Task: estimate the RPBE//rev-vdW-DF2 result for Al(C2H5)3 on EtCp-covered Al/Ni-terminated NiAl(110) (3.0 EtCp per nm²) (1.64 nm² cell) (remark: the same calculation in rev-vdW-DF2 missed its lab check on clean surfaces; it may split as it lands).
Answer: adsorption energy (negative if bound) 0.13 eV

Task: estimate the rev-vdW-DF2 result for an ordered monolayer of the phosphonic acid C6H6F9O3P (R-PO(OH)2 → RPO3H* + ½ H2, R = 1H,1H,2H,2H-perfluorohexyl) on bare TiN(100) (remark: this kind of calculation missed its lab check).
Answer: packing density with the lowest energy per molecule (out of 2.8, 3.2 and 3.74) 3.74 molecules/nm²

Q: What does ωB97M-V//r2SCAN+rVV10 give for MeOH adsorbed on α-cristobalite SiO2(101) with 4.9 Cl per nm² (coverage 0.61 per nm², intact) (remark: not checked against measurements)?
A: The adsorption energy (negative if bound) is -0.42 eV.

Task: estimate the HISS result for Si on Hf's site near the interface of Hf0.5Zr0.5O2/SiO2 on Si(001) (0.8 Å into the amorphous SiO2 from interface 2, the first interface of SiO2 with Hf0.5Zr0.5O2, at a site bonded to 5 O) (remark: one site in one model; includes a wider rearrangement of the stack; not converged with the cell's size; the same calculation in HSE06 missed its lab check).
Answer: effective correlation energy U (charge -1) -1.62 eV